First-principles data

| formula | space group | case | theory | remark | result |
|---|---|---|---|---|---|
| Nd₂Co₂Al | Immm, #71 | - | Meep, on r2SCAN | - | wire grid polariser extinction ratio (ER) at 193 nm 12.9 dB; TM transmittance of the wire grid at 193 nm 25 % |
| ZrFe₃Si₂ | P6/mmm, #191 | (213̄2) surface plane | r²SCAN | - | E_vac − EF 4.24 eV |
| Tm2Te4O11 | C2/c | gap: own, wavelength: 589, thickness: 500 | r2SCAN with independent particles and r2SCANh's gap, where absorption reaches 1 per μm | by direct transitions alone, 0.10 eV above the indirect gap | E(α = 1 μm⁻¹) 4.68 eV |
| La₃GaO₆ | Cmc2₁, #36 | - | HSE | - | κL along the highest-κL direction (BTE, HSE06, 300 K) 3.55 W/mK |